Simulation summary

LiCuS (space group P6$_{3}$/mmc) by r²SCAN -> formation energy -0.80 eV per atom
R-3m MgAl2Se4(0001) on F-43m GaAs(111)A, fit 2 by r²SCAN+rVV10 with HSE06 band edges -> valence offset (film less substrate) -1.51 eV, conduction offset (film less substrate) -0.855 eV